| Compound | Symmetry | System | Method | Remark | Result |
|---|---|---|---|---|---|
| triclinic La4Y3AlO12 | P-1, No. 2 | - | r2SCAN meta-GGA | doubtful | directional harmonic mean hole mass ⟨1/m_h*⟩⁻¹ 2.452 m0 |
| monoclinic MgZn3SSe3 | Cm, No. 8 | - | MS1 | doubtful: it includes the strain energy of another functional's geometry | ΔE_f -0.88 eV atom⁻¹ |
| orthorhombic RbCa2Cl5 | Immm, No. 71 | (100) slab, d_slab = 4.2 Å | r2SCAN meta-GGA | - | surface energy γ 0.21 J/m2 |
| tetragonal Rh3NiAl4 | P4/mmm, No. 123 | - | r2SCAN meta-GGA | - | a-axis lattice constant 2.964 Å; cell length c 11.70 Å; density 7.675 g/cc; average nearest-neighbour interatomic distance 2.546 Å; average distance from Ni to its 8 nearest neighbors 2.499 Å |
| cubic Mo6PtAg | Pm-3, No. 200 | - | DFT (PBEsol) | - | N(E) within ~0.4 eV of E_F 0.908 states/eV per atom |
| RbFeS2O8 | P-3 | N substituting for O (4-fold site), 1 in 24 | DFT (PBEsol) | not the ground state | substitution energy E_sub 5.25 eV |
| hexagonal Zr3GaN2 | P6_3/mmc, No. 194 | C at the N position (CN), 1 in every 12 substituted | HSE06 hybrid DFT | - | substitution energy E_sub 1.48 eV |
| rhombohedral ordered InP0.25As0.75 | R-3m, No. 166 | neutral As vacancy (VAs) (site 2 of 2), 32 atoms/cell | DFT (PBEsol) | doubtful | N(E) within ~0.4 eV of E_F 0.406 states/eV per atom |
| hexagonal PtZn2Al | P6_3/mmc, No. 194 | neutral Al vacancy (VAl), 32 atoms/cell | r2SCAN+SOC | - | N(E) within ~0.4 eV of E_F 0.257 states/eV per atom |
| α-sodium cobalt oxide | - | (11-20) slab, d_slab = 5.8 Å | HSE06 hybrid DFT | - | theoretical bandgap energy 3.03 eV |
| tetragonal MgZnGeSiAs4 | I-4, No. 82 | - | HSE06 hybrid DFT | - | ΔE_f -0.32 eV atom⁻¹ |
| NP-LaPdSn | - | - | PET-OMAD-S (machine-learned potential) | - | ΔE_f -1.00 eV atom⁻¹ |